Simulation summary

Compound; Symmetry; Case; Theory; Remark; Result
Al3BN4; P-42m; neutral Al vacancy (site 1 of 2), under +2.4% of biaxial strain in the (001) plane, 32-atom cell; DFT (PBEsol); -; "net magnetic moment of the simulation cell (spin only) 3 Bohr magnetons; largest local spin magnetic moment μ_spin 0.418 Bohr magnetons"
Ga2SeS; -; neutral Se-on-Ga antisite (next to 1 Ga, 1 S and 2 Se) in a sheet, 36-atom cell; HSE06@PBE; doubtful; electron affinity 5.2 eV